First-principles data

Q: What does r²SCAN give for the (0 0 1) surface of AuCd-type NbPt (terminated by Pt over Nb)?
A: The specific surface energy is 2.11 J/m2.

Q: What does r²SCAN give for the (131) surface of Mg5CrS6 in C2/m (ending in Mg5CrS6 over Mg5CrS6)?
A: The specific surface energy is 0.44 J/m2.

Task: estimate the r²SCAN result for the (1 0 1) surface of Sr2BN2Cl in Pnma, no. 62 (terminated by Sr over N, Cl and B).
Answer: specific surface energy 0.65 J/m2

Q: What does r²SCAN give for the (101) surface of ZnHfN2 in I41/amd (ending in ZnN over HfN)?
A: The specific surface energy is 1.22 J/m2.

Task: estimate the r²SCAN+U result for the (10-14) surface of La2FeAlO6 in R-3, no. 148 (terminated by 2 O over La2FeAlO2).
Answer: specific surface energy 1.30 J/m2

Q: What does r²SCAN give for the (10-11) surface of Sc2(HPO3)3 in P63/m (ending in H over O and ScPO2)?
A: The specific surface energy is 0.38 J/m2.

Q: What does r²SCAN give for the (0 1 0) surface of Pu3Co in Cmcm, no. 63 (terminated by Pu over 2 Pu)?
A: The specific surface energy is 0.83 J/m2.

Q: What does r²SCAN give for the (0 0 1) surface of LaGe5 in Immm, no. 71 (terminated by half a plane of LaGe over 2 Ge)?
A: The specific surface energy is 0.72 J/m2.

Q: What does r²SCAN+U give for the (11-20) surface of VSiF6 in R-3, no. 148 (terminated by F over F and F)?
A: The specific surface energy is 0.91 J/m2.

Task: estimate the r²SCAN result for the (0 0 1) surface of parawollastonite (CaSiO3) in P21/c, no. 14 (terminated by O over Ca and SiO).
Answer: specific surface energy 0.79 J/m2

Q: What does r²SCAN give for the (10-2) surface of LuTa3O9 in P21/m (ending in 2 O over 2 O and O)?
A: The specific surface energy is 0.95 J/m2.

Task: estimate the r²SCAN result for the (1 0 -1) surface of TaAs2 in C2/m, no. 12 (terminated by As over As and Ta).
Answer: specific surface energy 1.13 J/m2